DFT results

At the HSE06 level, Sc2NiTl in P4/mmm, No. 123 shows a second-order elastic constant C13 of 57.77 GPa, a second-order elastic constant C33 of 129.2 GPa, a second-order elastic constant C44 of 42.59 GPa, a VRH Poisson's ratio of 0.292, a polycrystalline P-wave velocity of 4.318 km s⁻¹ and a polycrystalline shear wave velocity of 2.340 km s⁻¹.

At the PBEsol level, BaNiSn2 in R-3m, No. 166 shows a second-order elastic constant C13 of 39.07 GPa, a second-order elastic constant C33 of 72.82 GPa, a second-order elastic constant C44 of 39.32 GPa, a Drude ħω_p (rms average over x, y and z) of 4.066 eV, a free-carrier plasma energy in the ab plane of 4.524 eV and a bare c-axis plasma frequency ω_p,c of 2.942 eV.